First-principles data

We ran r2SCAN on Mg₃WN₄ (I4/mmm, no. 139) and found that its shear modulus is 154 GPa and its Young's modulus is 367 GPa. When the (114) facet of CoPd₇ (I4/mmm, no. 139) is calculated with r2SCAN, the work function is 5.06 eV.